DFT results

[r2SCAN] Zr2NiAl3 (R-3m): colour CIELAB (L*) = 75, colour CIELAB (a*) = 4, colour CIELAB (b*) = 0.00, colour CIELAB (C*) = 4
[r2SCAN] SrIr3B2 (P6/mmm): colour CIELAB (L*) = 73, colour CIELAB (a*) = -3, colour CIELAB (b*) = 1, colour CIELAB (C*) = 3
[r2SCAN] MgAu7Ga2Bi2 (C2/m): colour CIELAB (L*) = 91, colour CIELAB (a*) = -1, colour CIELAB (b*) = 4, colour CIELAB (C*) = 4
[r2SCAN] La2Pd2In3 (C2/m): colour CIELAB (L*) = 80, colour CIELAB (a*) = 1, colour CIELAB (b*) = 6, colour CIELAB (C*) = 6
[r2SCAN] YRhIn4 (Cmcm): colour CIELAB (L*) = 81, colour CIELAB (a*) = 0.00, colour CIELAB (b*) = 2, colour CIELAB (C*) = 2
[r2SCAN+rVV10] Ba2AgBi3 (Pmm2): colour CIELAB (L*) = 73, colour CIELAB (a*) = -2, colour CIELAB (b*) = 1, colour CIELAB (C*) = 2
[r2SCAN] Hf4AlC2 (Cmcm): colour CIELAB (L*) = 71, colour CIELAB (a*) = 2, colour CIELAB (b*) = -1, colour CIELAB (C*) = 3
[r2SCAN] Ni2ZnAs (P21/c): colour CIELAB (L*) = 76, colour CIELAB (a*) = 2, colour CIELAB (b*) = 2, colour CIELAB (C*) = 3